Simulation summary

At the MS-B86bl level, Zr4S2Se5Te in P3m1 (+1.5% biaxial strain in the (0001) plane) (remark: doubtful) shows a density of states within about 0.4 eV of the Fermi energy of 0.232 states/eV per atom.

At the TM level, Pd₆Au₅Cd in P2/m (remark: doubtful: the average over energy may be far from the value at the Fermi level itself, and can even change the other way) shows a density of states within about 0.4 eV of the Fermi energy of 0.688 states/eV per atom.

At the HSEsol level, VFe₅S₈ in Pm (under 20 GPa pressure) shows a density of states within about 0.4 eV of the Fermi energy of 0.213 states/eV per atom.

According to r2SCAN meta-GGA, Fe₂Pd₃Au in P4/mmm (ferromagnetic) has a density of states within about 0.4 eV of the Fermi energy of 0.636 states/eV per atom, a spin polarization ratio near the Fermi energy of -59.21 % and a largest local magnetic moment (spin contribution) of 3.237 Bohr magnetons.

At the DFT (PBEsol) level, Cu₉Zn₂Ge in P4/mmm shows a density of states within about 0.4 eV of the Fermi energy of 0.279 states/eV per atom.

At the DFT (PBEsol) level, PtAu₃Pd₃Al in C2/c shows a density of states within about 0.4 eV of the Fermi energy of 0.439 states/eV per atom, a Hill-averaged shear modulus GH of 50.49 GPa, a Young's modulus (Voigt–Reuss–Hill average) of 139.5 GPa, a ν (Hill average) of 0.382, a longitudinal sound speed in the polycrystalline material of 4.152 km s⁻¹ and a transverse wave speed cT in a polycrystalline solid of 1.815 km s⁻¹.

According to DFT (PBEsol), La₄FeCuCo₂Ge₈ in Cm (under 7.5 GPa pressure) has a density of states within about 0.4 eV of the Fermi energy of 0.555 states/eV per atom.

At the mBEEF level, PtZn in Pmmn (in the unit cell of PtAg) shows a density of states within about 0.4 eV of the Fermi energy of 0.402 states/eV per atom.

At the OFR2 level, Y2HfTaZn12 in P-6m2 shows a density of states within about 0.4 eV of the Fermi energy of 0.414 states/eV per atom.

According to r2SCAN meta-GGA, Cr2AuSe4 in Fd-3m has a density of states within about 0.4 eV of the Fermi energy of 0.338 states/eV per atom, a spin polarization ratio near the Fermi energy of 36.90 %, a Hill-averaged shear modulus GH of 19.36 GPa, a Young's modulus (Voigt–Reuss–Hill average) of 53.74 GPa, an elastic stiffness constant C11 of 99.06 GPa and an elastic stiffness constant C12 of 70.55 GPa.

At the TM level, Hf₂Nb₂WC₅ in R3m (under 6 GPa pressure) shows a density of states within about 0.4 eV of the Fermi energy of 0.286 states/eV per atom.

At the AM05 level, InSnBi in Pnma (under biaxial strain of +1% in the (010) plane) shows a density of states within about 0.4 eV of the Fermi energy of 0.543 states/eV per atom.